- Na2ZnMnCl6 (R3): DD-r²SCANH theoretical bandgap energy 5.65 eV
- In2Al2Ga2Te5Se (Cm, monoclinic), +4.5% uniaxial deformation along [010]: HSE06+D3 theoretical bandgap energy 1.33 eV
- S (C2/c, monoclinic), -1.5% biaxial strain parallel to (100): MS0 theoretical bandgap energy 2.82 eV [lab value: unstrained S (native sulfur, Fddd): band gap 2.6 eV (approximate)]
- Rb2CsNbO4 (I-42m, tetragonal), +4.5% shear, axes [001] and [100]: evGW0@r²SCAN theoretical bandgap energy 5.47 eV